DFT results

formula; symmetry; system; theory; remark; result
NbNi2Si2; I4/mmm; (100) face, thickness t = 7.2 Å; rMS-RPBEl; doubtful: it includes the strain energy of another functional's geometry; surface energy 2.4 J/m2
Pd4Pt2Ge3; Amm2; -; PET-OMat-S (machine-learned potential); -; formation energy -0.5 eV/atom
BaCu2P2; Cmme; Te-on-P substitution (4-fold site), 1/12 substitution; PET-OMat-S (machine-learned potential); -; substitution energy 0.2 eV
SnSe2; -; freestanding sheet; PBEsol; -; electron affinity 5.2 eV
Ti3Ta2NbRu6; I4mm; neutral Ti-on-Ru antisite defect (site 2 of 3), cell size N_atoms = 24; r2SCAN; -; density of states within about 0.4 eV of the Fermi level 0.624 states/eV per atom
RuNi3Si4; R3; neutral Ni-on-Ru antisite defect, 32 atoms per supercell, pure elements as reference; r2SCAN; -; formation energy 1.0 eV
MoVSe4; Pmma; -; MACE-MPA-0 (machine-learned potential); doubtful: it includes the strain energy of another functional's geometry; formation energy -0.7 eV/atom
MoWPt4Ni3; Cm; -; r2SCAN; -; "mean distance from W to its 12 nearest neighbours 2.677 Å; mean distance from Mo to its 12 nearest neighbours 2.683 Å"
RuIrCu; -; film, in (101) orientation,, approx. thickness 10 Å, Ag instead of the outermost Cu; r2SCAN; -; density of states within about 0.2 eV of the Fermi level 0.920 states/eV per atom
Bi3SbTe6; P21/m; (010) face, thickness t = 8.6 Å; HSE06; -; electron affinity 3.9 eV
BaCuSe2; -; film, in (001) orientation,, slab thickness of about 9 Å, indexed in the ordered cell, Se atoms nearest the surface replaced with Te; HISS; -; work function 6.0 eV
ordered Ga0.2Al0.8N; Immm; (001) face, thickness t = 7.2 Å; LDA; -; electron affinity 4.1 eV
CaY3; P-6m2; (11-20) face, thickness t = 5.4 Å; PBEsol; -; density of states within about 0.2 eV of the Fermi level 2.143 states/eV per atom
MnNi4Ge; -; film, in (100) orientation,, slab thickness of about 11 Å, indexed in the ordered cell, Ni atoms nearest the surface replaced with Pd; PBEsol; -; "mean distance to the nearest neighbour 2.487 Å; height between the outermost atoms 10.32 Å; distance from a replaced site to the nearest atom of the rest of the film 2.577 Å"
ordered Rb0.8K0.2F; I4/mmm; -; r2SCAN+SOC; -; formation energy -2.9 eV/atom
ordered ThTlAuSe2.5S0.5; Amm2; -; r2SCAN; -; electron effective mass 0.37 m_e